Calculated properties

According to r²SCAN+rVV10, PoS in Cccm has an energy above the lowest-energy combination of other phases of 21 meV/atom and a DOS at the Fermi level of 0.12 per eV per atom.
According to r2SCAN, orthorhombic La₃Ni₂Si₂ (lanthanum nickel silicide) in Immm, no. 71 has a magnetization M of 0.00 μ_B/atom.
At the r²SCAN+rVV10 level, triclinic Ca(HSO₄)₂ in P1̄, no. 2 shows a calculated density of 2.40 g cm⁻³, an energy above the lowest-energy combination of other phases of 25 meV/atom and an E_coh of 4.53 eV per atom.
At the r2SCAN level, tetragonal Zr₂Ti₃Si₄ (zirconium titanium silicide) in P4₁2₁2, no. 92 shows a bulk modulus B of 153 GPa.
At the r2SCAN level, the (112) face of tetragonal TaGa₂Al intermetallic in I4̄m2, no. 119 shows a surface energy γ of 1.49 J/m2.
At the r2SCAN level, CaSc3SiAs in P4/nmm shows a calculated density of 3.48 g cm⁻³, an energy above the lowest-energy combination of other phases of 49 meV/atom, an E_coh of 4.50 eV per atom and a DOS at the Fermi level of 0.54 per eV per atom.
According to r²SCAN+rVV10, monoclinic PbGaF₇ (lead gallium fluoride) in P2₁/c, no. 14 has a bulk modulus B of 65 GPa.
According to r2SCAN, monoclinic Hf₅NbSi₁₀As₂ in P2₁/m, no. 11 has a modulus of rigidity (G) of 98 GPa and a modulus of elasticity in tension of 239 GPa.
At the r²SCAN+D4 level, the (11-1) surface of BiICl4 in C2/c shows a surface energy γ of 0.16 J/m2.
According to r2SCAN, tetragonal CoAl₅ intermetallic in I4/mcm, no. 140 has a magnetization M of 0.00 μ_B/atom.
At the HSE06 level, rhombohedral SrZnPbAs₂ (strontium zinc lead arsenide) in R3̄m, no. 166 shows a HSE06 band gap of the free-standing monolayer of 1.18 eV.
According to r²SCAN+rVV10, BaLa27As26 in Pm-3m has an E_form of -1.43 eV per atom.
According to HSE06, alpha-MgH₂ in P4₂/mnm, no. 136 has a theoretical E_g of 4.84 eV.
At the r2SCAN level, the (0001) face of rhombohedral Ti₂P₃ (titanium phosphide) in R3̄m, no. 166 shows a surface energy γ of 1.13 J/m2.
At the r2SCAN level, monoclinic Zn₁₂ScHfTi₄O₇N₁₁ in Pc, no. 7 shows a magnetization M of 0.00 μ_B/atom.
According to r2SCAN, cubic BaSrMgMoO₆ in F4̄3m, no. 216 has a modulus of rigidity (G) of 86 GPa and a modulus of elasticity in tension of 214 GPa.
According to r2SCAN, rhombohedral Co₂MnN₃ (cobalt manganese nitride) in R3m, no. 160 has a modulus of rigidity (G) of 91 GPa and a modulus of elasticity in tension of 241 GPa.
At the HSE06 level, HgCd3Te4 in P-43m shows a theoretical E_g of 1.12 eV. Measurements on Cd0.75Hg0.25Te (alloy, F-43m) find an optical gap of 1.15 eV (film, electrodeposited as x = 0.72, annealed at 300 C with Hg loss, optical absorption).
At the r²SCAN+rVV10 level, tetragonal TaNb₃Pt₄In₃Ga in P4̄2m, no. 111 shows a V/N of 19.5 Å3/atom.
At the r2SCAN level, trigonal Gd₃BiO₆ (gadolinium bismuth oxide) in P3̄m1, no. 164 shows a theoretical E_g of 2.83 eV.
According to r2SCAN, the (100) face of rock-salt AgF has a r2SCAN energy change on adsorption of H₂ without dissociation of -0.08 eV.
According to r²SCAN+rVV10, orthorhombic Ba₂AuO₃ (barium gold oxide) in Immm, no. 71 has a V/N of 18.1 Å3/atom.
At the r2SCAN level, the (301) face of tetragonal Mg₃Ni₂ intermetallic in P4/mbm, no. 127 (no spin) shows a surface energy γ of 1.15 J/m2.
According to HSE06, cubic YRhTe (yttrium rhodium telluride) in F4̄3m, no. 216 has a theoretical minimum direct band gap of 0.97 eV.
At the r2SCAN level, the (221) face of cubic Nb₆CuTe (niobium copper telluride) in Pm3̄, no. 200 shows a surface energy γ of 1.85 J/m2.
According to r²SCAN+rVV10, tetragonal SbO(AsO₄) in P4/n, no. 85 has a magnetization M of 0.00 μ_B/atom.
According to HSE06, orthorhombic YRu₃O₉ (yttrium ruthenium oxide) in Cmc2₁, no. 36 has a theoretical minimum direct band gap of 0.78 eV.
At the r2SCAN level, Sr4GeSi3O8(OH)8 in P2 shows a calculated density of 3.63 g cm⁻³, an energy above the lowest-energy combination of other phases of 7 meV/atom and an E_coh of 5.09 eV per atom.
At the r²SCAN+rVV10 level, monoclinic Cs₂SnSeS₂ in C2/m, no. 12 shows a modulus of rigidity (G) of 5 GPa and a modulus of elasticity in tension of 15 GPa.
At the r2SCAN level, orthorhombic Rb₂OsO₅ (rubidium osmium oxide) in Pnma, no. 62 shows a particle flatness (Wulff model) of 1.29, an elongation of the equilibrium crystal habit of 1.08, a degree of sphericity of the equilibrium crystal habit of 0.93 and an E_f of a 5 nm nanoparticle of -1.455 eV per atom.
At the r2SCAN level, rhombohedral Ca₂CoSi (calcium cobalt silicide) in R3m, no. 160 shows a bulk modulus B of 31 GPa.
At the an optimally tuned hybrid (PBE-based) level, monoclinic Pb₂(PO₄)I in P2₁/c, no. 14 shows a tuned fraction of short-range exact exchange of 41.2 % and a mean-square spread of the Wannier orbital chosen for optimal tuning of 2.99 Å².